Computed values

When AgBaSn [P4/nmm] is calculated with GGA-PBEsol, the density of states within about 0.2 eV of the Fermi energy is 0.700 states/eV per atom, the VRH shear modulus G is 17.80 GPa, the modulus of elasticity (Hill average) is 46.04 GPa, the elastic tensor component C11 is 74.51 GPa, the elastic tensor component C12 is 17.99 GPa and the elastic tensor component C13 is 23.34 GPa. We ran HSE06 on BaCu2Al [R-3m] and found that its density of states within about 0.2 eV of the Fermi energy is 0.448 states/eV per atom and its mean carrier speed at the Fermi energy is 6.574 10⁵ m/s. When Ge₂Si₃Sn₅ [R3m] is calculated with r²SCAN, the density of states within about 0.2 eV of the Fermi energy is 0.125 states/eV per atom. When CGe₃Si₂ [I4̄m2] (+1% (001) biaxial strain, out-of-plane dimension fixed) is calculated with GFN1-xTB (tight binding), the density of states within about 0.2 eV of the Fermi energy is 0.049 states/eV per atom, the energy difference ΔE with respect to the unstrained lattice is 2.574 meV/atom and the direction-averaged in-plane stress σ_ip (positive for tension) is 2.081 GPa.